{"compound": "monoclinic HfO2", "space_group": "P21/c", "system": "interstitial Ru, charge -1, spin 1/2, about C1 symmetry, nucleus: O with 3 Hf at 2.03 to 2.12 Å, 2.85 Å from the atom with the most spin", "method": "r²SCAN on HSE06 geometries", "remark": "this charge is never the stable one", "nuclear quadrupole coupling constant of ¹⁷O [MHz]": -0.62, "atomic spin population (Voronoi partitioning) [electrons]": 0.048}
{"compound": "α-quartz SiO2", "space_group": "No. 154", "system": "B(Si)–Sn(Si) center, charge 0, spin 1/2, about C1 symmetry, nucleus: O with 1 B at 1.50 Å and 1 Sn at 1.97 Å, with the most spin", "method": "hybrid DFT (HSE06)", "remark": "the sign means little, as η is near 1", "nuclear quadrupole coupling constant of ¹⁷O [MHz]": 7.16, "asymmetry parameter η": 0.97}
{"compound": "rutile GeO2", "system": "Va(Ge), charge 0, spin 1, about Cs symmetry, nucleus: O with 1 O at 1.23 Å, part of the defect and with the most spin", "method": "r²SCAN on HSE06 geometries", "remark": "a lower, rearranged state exists; the state is in doubt; the ground state is unsure", "nuclear quadrupole coupling constant of ¹⁷O [MHz]": -8.64, "atomic spin population (Voronoi partitioning) [electrons]": 1.147}
{"compound": "InGaZnO4", "space_group": "No. 10", "system": "Se(O), Ga and Zn ordered in rows, charge +1, spin 1/2, on the O site with 2 Ga and 2 Zn at a mean 2.03 Å, about Cs symmetry, nucleus: O with 1 Ga at 1.86 Å and 2 Zn at 1.97 to 1.99 Å, 2.83 Å from the atom with the most spin, mean of 2 alike", "method": "r²SCAN on HSE06 geometries", "remark": "this charge is never the stable one", "nuclear quadrupole coupling constant of ¹⁷O [MHz]": 4.06, "atomic spin population (Voronoi partitioning) [electrons]": 0.096}